{"formula": "isolated Cu adatom at an Ta-alloyed B-type step edge on Cu(111) (Ta in alternate edge sites)", "xc": "transition-state theory on RPBE with r²SCAN+rVV10's prefactor", "remark": "the same calculation in r2SCAN+rVV10 missed its lab check on barriers; the adatom is metastable, as it's lower once it enters or rearranges the surface; the added element's arrangement is assumed; the prefactor is assumed, and may be tenfold off; only a scale, as the barrier is under 3 kT", "rate per path of descending the step by exchange (100 °C) [s⁻¹]": 1.6e+11, "rate per path of descending the step by exchange (250 °C) [s⁻¹]": 3.4e+11, "rate per path of descending the step by exchange (400 °C) [s⁻¹]": 5.1e+11}
{"formula": "a single Rh adatom at a B step (with a triangular microfacet), with Ge in every second site of its edge, of Rh(111)", "xc": "transition-state theory on RPBE with PBEsol's prefactor", "remark": "the same calculation in r2SCAN+rVV10 missed its lab check on barriers; the adatom is metastable, as it's lower once it enters or rearranges the surface; the added element's arrangement is assumed; the prefactor is assumed, and may be tenfold off; only a scale, as the barrier is under 3 kT", "rate per path of descending the step by exchange (100 °C) [s⁻¹]": 1.5e+11, "rate per path of descending the step by exchange (250 °C) [s⁻¹]": 3.3e+11, "rate per path of descending the step by exchange (400 °C) [s⁻¹]": 4.9e+11}
{"formula": "single Mo adatom at a close-packed step of fcc Co(100)", "xc": "transition-state theory on RPBE", "remark": "the same calculation in r2SCAN+rVV10 missed its lab check on barriers; the adatom is metastable, as it's lower once it enters or rearranges the surface; the prefactor is assumed, and may be tenfold off", "rate per path of descending the step by exchange (25 °C) [s⁻¹]": 2200, "rate per path of descending the step by exchange (100 °C) [s⁻¹]": 140000, "rate per path of descending the step by exchange (250 °C) [s⁻¹]": 1.6e+07, "rate per path of descending the step by exchange (400 °C) [s⁻¹]": 2.2e+08}